First-principles data

Calculations on cleavage on the (100) plane of BaSnO3 (Pm-3m) (cubic perovskite structure, cut between atomic planes 2.07 Å apart, with Ba and O outermost on one side and Sn and O on the other) with r2SCAN (remark: not checked against measurements) yield a critical cleavage stress σc for rigid separation of 18.7 GPa and an opening displacement at peak traction of 0.41 Å.

Calculations on cleavage along the (100) plane of InAs (indium arsenide) (F-43m) (complementary In- and As-terminated surfaces, initial interplanar distance 1.53 Å at the cleavage plane) with PBEsol on rescaled r2SCAN geometries (remark: not checked against measurements; may be of another magnetic state) yield a maximum traction under rigid separation (estimated at the r2SCAN peak-traction opening) of 17.8 GPa.

With r2SCAN+rVV10 on r2SCAN geometries, we obtain for cleavage along the (111) plane of InP (indium phosphide) (F-43m) (complementary In- and P-terminated surfaces, initial interplanar distance 2.56 Å at the cleavage plane) (remark: not checked against measurements) a maximum traction under rigid separation (estimated at the r2SCAN peak-traction opening) of 16.3 GPa.

Calculations on cleavage along the (111) plane of SrO (strontium oxide) (Fm-3m) (complementary Sr- and O-terminated surfaces, initial interplanar distance 1.49 Å at the cleavage plane) with PBEsol on rescaled r2SCAN geometries (remark: not checked against measurements) yield a maximum traction under rigid separation (estimated at the r2SCAN peak-traction opening) of 40.3 GPa.

Calculations on cleavage along the (111) plane of MgAl2O4 (magnesium aluminate) (Fd-3m) (spinel-type, cut at an interplanar gap of 0.58 Å giving Mg and Al terminations on the two faces) with PBEsol on rescaled r2SCAN geometries (remark: not checked against measurements) yield a maximum traction under rigid separation (estimated at the r2SCAN peak-traction opening) of 45.8 GPa.